First-principles data

Q: What does WC give for Ti3Co2Cu (P-3m1)?
A: The magnetic moment is 0.16 μB/atom.

Q: What does DFT (PBEsol) give for PtGe4S3Te2 (I4mm)?
A: The volume is 21.3 Å³/atom.

Q: What does HISS give for ReTa4Te10 (Cm) (under biaxial strain of +2% in the (001) plane)?
A: The density of states within about 0.4 eV of the Fermi level is 0.319 states/eV per atom.

Task: estimate the hybrid DFT (HSE06) result for Cu4ZnCdGe2S2Se6 (Cm) (at 1.5 GPa).
Answer: calculated band gap 1.15 eV

Task: estimate the TPSSh result for HgN6 (P21/c).
Answer: calculated smallest direct gap 3.375 eV

Task: estimate the HSE03 result for GaMnZr2Hf3Sb2 (Amm2) (ferromagnetic).
Answer: density of states within about 0.4 eV of the Fermi level 0.425 states/eV per atom, spin polarisation near the Fermi level -0.89 % and largest spin moment on one atom 4.463 μB

Q: What does PET-OMat-S (machine-learned potential) give for In3Zn3Ag2 (R32)?
A: The formation energy is 0.05 eV/atom.

Task: estimate the DFT-LDA result for PtHf2Zr2Se10 (P3m1) (remark: doubtful: it includes the strain energy of another functional's geometry).
Answer: formation energy -1.14 eV/atom

Task: estimate the DFT (r2SCAN) result for HgCdTe2 (P63mc).
Answer: bulk modulus 40 GPa

Q: What does DFT (PBEsol) give for BeMgSi2As4 (I-4) (-3% equibiaxial strain in (001), other strain components zero)?
A: The hole mass (harmonic mean over directions) is 0.252 m_e, the energy relative to the unstrained cell is 20.36 meV/atom and the mean in-plane stress, positive in tension is -5.427 GPa.

Task: estimate the MS-PBEl result for SnCe3La3Mg (P-4m2).
Answer: magnetic moment 0.55 μB/atom

Task: estimate the PBEsol+DMFT result for Rh4Pt (R-3m) (on the lattice of Rh4Ni).
Answer: largest lasting moment of a d shell in the paramagnet 0.115 μB, largest instantaneous moment of a d shell 1.301 μB and mass enhancement of the quasiparticles 1.164

Task: estimate the vdW-DF result for NbCs3O4 (Imm2) (under biaxial strain of -1.5% in the (001) plane).
Answer: volume 27.0 Å³/atom

Q: What does DFT-LDA give for B-Ta2O5 (C2/c)?
A: The hole mass (harmonic mean over directions) is 3.772 m_e.

Task: estimate the HSEsol+SOC result for Ga4Al3P4As3 (Imm2).
Answer: calculated smallest direct gap 1.701 eV

Task: estimate the PBE0 result for BaAs (P-6m2).
Answer: calculated band gap 1.60 eV

Q: What does DFT (PBEsol) give for Al5Rh6Ta (Cmmm)?
A: The formation energy is -0.94 eV/atom.

Q: What does MACE-MPA-0 (machine-learned potential) give for Co2Ni2Ru3 (C2/m)?
A: The shear modulus (Hill average) is 123.1 GPa, the Young's modulus (Hill average) is 315.2 GPa, the Poisson's ratio (Hill average) is 0.281, the longitudinal speed of sound in a polycrystal is 6.257 km/s, the transverse speed of sound in a polycrystal is 3.454 km/s and the elastic Debye temperature is 495.3 K.

Task: estimate the DFT (PBEsol) result for Sc5SeS4 (Immm) (uniaxial strain ∥ [100]: -1.5%, transverse dimensions constant).
Answer: density of states within about 0.2 eV of the Fermi level 0.520 states/eV per atom, energy relative to the unstrained cell 2.189 meV/atom and uniaxial stress, positive in tension -2.715 GPa

Task: estimate the DFT (PBEsol) result for PbSn3Te4 (Pm-3m) (P = 3 GPa).
Answer: volume 29.9 Å³/atom

Task: estimate the DFT (r2SCAN) result for GaInPAs (Pmm2).
Answer: volume 24.2 Å³/atom

Task: estimate the WC result for LuBiC3N6 (R3) (remark: doubtful: it includes the strain energy of another functional's geometry).
Answer: formation energy -0.25 eV/atom

Q: What does DFT (PBEsol) give for NbYSe4 (C2/c) (under biaxial strain of +0.75% in the (100) plane)?
A: The volume is 24.1 Å³/atom.

Task: estimate the hybrid DFT (HSE06) result for Zr2InN (P63/mmc) (+1% uniaxial strain along [0001]).
Answer: density of states within about 0.2 eV of the Fermi level 0.339 states/eV per atom, energy relative to the unstrained cell 0.919 meV/atom and uniaxial stress, positive in tension 1.633 GPa